DFT results

Crystal, Space group, System, Functional, Remark, Result
(1 0 0) cubic CdAgLi2 surface, F-43m, 11.4 Å thin film, DFT-PBEsol, -, mean NN distance 2.736 angstrom; extent of the slab's atomic coordinates along the surface normal 9.219 angstrom; shortest interatomic distance d_min 2.691 angstrom
(0 1 0) monoclinic In5AlAs6 surface, Cm, 6.4 Å thin film, DFT-PBEsol, -, mean NN distance 2.570 angstrom; extent of the slab's atomic coordinates along the surface normal 4.862 angstrom; shortest interatomic distance d_min 2.495 angstrom
(0 1 0) monoclinic ZnCd3Te4 surface, Cm, 4.5 Å thin film, DFT-PBEsol, -, mean NN distance 2.646 angstrom; extent of the slab's atomic coordinates along the surface normal 3.277 angstrom; shortest interatomic distance d_min 2.554 angstrom
(0 0 1) orthorhombic ZnMn2S3 surface, Immm, 5.3 Å thin film, DFT-PBEsol, not the ground state, mean NN distance 2.436 angstrom; extent of the slab's atomic coordinates along the surface normal 3.555 angstrom; shortest interatomic distance d_min 2.381 angstrom
FeB, Cmcm, "(001) surface, 5.9 Å film", DFT-PBEsol, -, mean NN distance 1.918 angstrom; extent of the slab's atomic coordinates along the surface normal 4.351 angstrom; shortest interatomic distance d_min 1.775 angstrom
(1 0 0) monoclinic NbYO4 surface, P2_1, 15.6 Å thin film, DFT-PBE, -, mean NN distance 2.003 angstrom; extent of the slab's atomic coordinates along the surface normal 14.92 angstrom; shortest interatomic distance d_min 1.825 angstrom
(1 0 0) orthorhombic AlGaInSb3 surface, Imm2, 6.6 Å thin film, DFT-PBEsol, -, mean NN distance 2.697 angstrom; extent of the slab's atomic coordinates along the surface normal 5.110 angstrom; shortest interatomic distance d_min 2.652 angstrom
NiPtO4, P2/m, "sheet, 1 layer", rev-vdW-DF2, -, mean NN distance 1.923 angstrom; vertical height h between the lowest and highest atoms 1.940 angstrom; a 2.983 angstrom; b-axis length 5.155 angstrom
HfTa2NbC4, C2/m, "(010) surface, 7.9 Å film", DFT-r2SCAN, -, mean NN distance 2.151 angstrom; extent of the slab's atomic coordinates along the surface normal 6.370 angstrom; shortest interatomic distance d_min 2.071 angstrom
(1 1 0) zincblende GaN surface, F-43m, 9.5 Å thin film, DFT-PBEsol, -, mean NN distance 1.904 angstrom; extent of the slab's atomic coordinates along the surface normal 8.013 angstrom; shortest interatomic distance d_min 1.844 angstrom
(11-20) rhombohedral SnSi3C4 surface, R3m, 4.8 Å thin film, DFT-PBE, -, mean NN distance 1.864 angstrom; extent of the slab's atomic coordinates along the surface normal 3.807 angstrom; shortest interatomic distance d_min 1.787 angstrom
ScLaTe, -, "thin film exposing the (100) face, ca. 9 Å thick, in the ordered crystal's own setting, outermost Sc sites occupied by Nb", DFT-PBE, -, mean NN distance 2.924 angstrom; vertical height h between the lowest and highest atoms 7.457 angstrom; substituent–host nearest-neighbor distance in the film 2.793 angstrom
(1 1 0) alpha-Ta surface, -, 7.0 Å thin film, DFT-PBE, -, mean NN distance 2.812 angstrom; extent of the slab's atomic coordinates along the surface normal 4.538 angstrom; shortest interatomic distance d_min 2.812 angstrom
(1 1 0) L10 PdFe surface, -, 7.7 Å thin film, DFT-PBE, -, mean NN distance 2.600 angstrom; extent of the slab's atomic coordinates along the surface normal 5.815 angstrom; shortest interatomic distance d_min 2.571 angstrom
RuIr, R-3m, "(11-20) surface, 6.7 Å film", DFT-PBEsol, -, mean NN distance 2.567 angstrom; extent of the slab's atomic coordinates along the surface normal 5.104 angstrom; shortest interatomic distance d_min 2.547 angstrom
(0 0 1) GaCsS2-mC16 surface, -, 5.5 Å thin film, DFT-PBE, -, mean NN distance 2.557 angstrom; extent of the slab's atomic coordinates along the surface normal 3.660 angstrom; shortest interatomic distance d_min 2.138 angstrom